First-principles data

Q: What does PBEsol+DMFT give for the (100) face of BiLa2Rh2 (P4/mbm, tetragonal) (3.8 Å thick)?
A: The largest long-lived d-shell local moment in the paramagnetic state is 0.052 μ_B, the largest instantaneous d-electron local moment is 1.188 μ_B and the quasi-particle mass in units of the bare band mass is 1.066.

Q: What does PBEsol+DMFT give for Hf4N4V (I4/m, tetragonal)?
A: The largest long-lived d-shell local moment in the paramagnetic state is 0.730 μ_B, the largest instantaneous d-electron local moment is 1.952 μ_B and the quasi-particle mass in units of the bare band mass is 1.516.

Q: What does PBEsol+DMFT give for the (10-11) surface of Ni3Cu2 (R-3m) (4.3 Å film)?
A: The largest long-lived d-shell local moment in the paramagnetic state is 0.692 μ_B, the largest instantaneous d-electron local moment is 1.033 μ_B and the quasi-particle mass in units of the bare band mass is 3.510.

Q: What does PBEsol+DMFT give for Br on the S site in spinel FeLu2S4 (substitution level 1/16)?
A: The largest long-lived d-shell local moment in the paramagnetic state is 3.442 μ_B and the largest instantaneous d-electron local moment is 3.505 μ_B.

Q: What does PBEsol+DMFT give for C40 MoSi2?
A: The largest long-lived d-shell local moment in the paramagnetic state is 0.000 μ_B and the largest instantaneous d-electron local moment is 1.678 μ_B.

Task: estimate the PBEsol+DMFT result for the (100) face of Co3Ni (I4/mmm, tetragonal) (3.5 Å thick).
Answer: largest long-lived d-shell local moment in the paramagnetic state 1.346 μ_B, largest instantaneous d-electron local moment 1.776 μ_B and quasi-particle mass in units of the bare band mass 4.128

Task: estimate the PBEsol+DMFT result for Pd2NiF8 (C2/m) (remark: not the ground state).
Answer: largest long-lived d-shell local moment in the paramagnetic state 1.889 μ_B and largest instantaneous d-electron local moment 1.920 μ_B

Task: estimate the PBEsol+DMFT result for the (10-10) surface of Rh5Co (P-3m1) (6.9 Å film).
Answer: largest long-lived d-shell local moment in the paramagnetic state 1.202 μ_B, largest instantaneous d-electron local moment 1.804 μ_B and quasi-particle mass in units of the bare band mass 1.836

Task: estimate the PBEsol+DMFT result for the (10-11) face of NiSiTa (R-3m, rhombohedral) (6.6 Å thick).
Answer: largest long-lived d-shell local moment in the paramagnetic state 0.060 μ_B, largest instantaneous d-electron local moment 1.031 μ_B and quasi-particle mass in units of the bare band mass 1.075

Q: What does PBEsol+DMFT give for a neutral Ge vacancy defect (site 1 of 4) in GaGe5Mn6Sc (P-6m2, hexagonal) (supercell of 39 atoms)?
A: The largest long-lived d-shell local moment in the paramagnetic state is 2.433 μ_B and the largest instantaneous d-electron local moment is 2.921 μ_B.

Q: What does PBEsol+DMFT give for Sb on the Te site (site 3 of 8) in MoTe8VW2 (P3m1, trigonal) (substitution level 1/24)?
A: The largest long-lived d-shell local moment in the paramagnetic state is 1.049 μ_B and the largest instantaneous d-electron local moment is 2.138 μ_B.

Task: estimate the PBEsol+DMFT result for the (0001) face of Co3Mn (R-3m, rhombohedral) (9.9 Å thick).
Answer: largest long-lived d-shell local moment in the paramagnetic state 3.032 μ_B and largest instantaneous d-electron local moment 3.348 μ_B

Q: What does PBEsol+DMFT give for a neutral La vacancy defect in AlCrLa3S7 (P63, hexagonal) (supercell of 24 atoms)?
A: The largest long-lived d-shell local moment in the paramagnetic state is 3.057 μ_B and the largest instantaneous d-electron local moment is 3.294 μ_B.

Q: What does PBEsol+DMFT give for Fe2PtNi5 (Pbam)?
A: The largest long-lived d-shell local moment in the paramagnetic state is 2.624 μ_B and the largest instantaneous d-electron local moment is 2.820 μ_B.

Q: What does PBEsol+DMFT give for CrIr3 (Pm-3m)?
A: The largest long-lived d-shell local moment in the paramagnetic state is 1.089 μ_B, the largest instantaneous d-electron local moment is 2.304 μ_B and the quasi-particle mass in units of the bare band mass is 1.769.

Task: estimate the PBEsol+DMFT result for Al on the Fe site in hexagonal FeGe (P6/mmm, hexagonal) (substitution level 1/18).
Answer: largest long-lived d-shell local moment in the paramagnetic state 1.287 μ_B and largest instantaneous d-electron local moment 2.026 μ_B

Q: What does PBEsol+DMFT give for neutral antisite Ga on the Se sublattice in Cr2GaSe4 (Fd-3m, cubic) (supercell of 28 atoms)?
A: The largest long-lived d-shell local moment in the paramagnetic state is 3.803 μ_B and the largest instantaneous d-electron local moment is 3.953 μ_B.

Task: estimate the PBEsol+DMFT result for CuNi3V4O14 (P1).
Answer: largest long-lived d-shell local moment in the paramagnetic state 1.837 μ_B and largest instantaneous d-electron local moment 1.888 μ_B

Task: estimate the PBEsol+DMFT result for As on the Al site in A15 AlV3 (25% As doping).
Answer: largest long-lived d-shell local moment in the paramagnetic state 0.349 μ_B and largest instantaneous d-electron local moment 1.911 μ_B

Q: What does PBEsol+DMFT give for Mn3O8Te (C2/m, monoclinic) (remark: not the ground state)?
A: The largest long-lived d-shell local moment in the paramagnetic state is 3.828 μ_B and the largest instantaneous d-electron local moment is 3.921 μ_B.

Task: estimate the PBEsol+DMFT result for NbS6Se2W3 (P-6m2, hexagonal).
Answer: largest long-lived d-shell local moment in the paramagnetic state 0.227 μ_B and largest instantaneous d-electron local moment 1.706 μ_B

Q: What does PBEsol+DMFT give for AlCo3Zr2 (P63/mmc, hexagonal)?
A: The largest long-lived d-shell local moment in the paramagnetic state is 0.132 μ_B, the largest instantaneous d-electron local moment is 1.448 μ_B and the quasi-particle mass in units of the bare band mass is 1.246.

Task: estimate the PBEsol+DMFT result for the (100) face of Fe2Ni3Pt4 (C2/m, monoclinic) (7.8 Å thick).
Answer: largest long-lived d-shell local moment in the paramagnetic state 2.961 μ_B and largest instantaneous d-electron local moment 3.080 μ_B

Task: estimate the PBEsol+DMFT result for OPb2Ti5V (Cm, monoclinic).
Answer: largest long-lived d-shell local moment in the paramagnetic state 0.468 μ_B, largest instantaneous d-electron local moment 1.950 μ_B and quasi-particle mass in units of the bare band mass 1.410